{"formula": "reduced-density amorphous InGaZnO4 (ρ = 4.75 g cm⁻³)", "case": "O atom (bonded to 2 In and 1 Ga; 3.84 Å from the defect) at interstitial H (charge -1; as H on metal; nearest metals Zn at 1.7 Å, In at 2.1 Å, Zn at 2.9 Å, In at 2.9 Å and Ga at 3.3 Å)", "xc": "HSE06 on r2SCAN geometries", "remark": "such values missed their lab check; a learned potential made the glass; usually not the lowest form at this charge", "quadrupole coupling C_Q of ¹⁷O [MHz]": 5.48}